First-principles data

gas-phase reaction PbI3 → PbI2 + I by CCSD(T)//PBE0-D3(BJ) -> bond dissociation enthalpy at 298 K 50.1 kJ/mol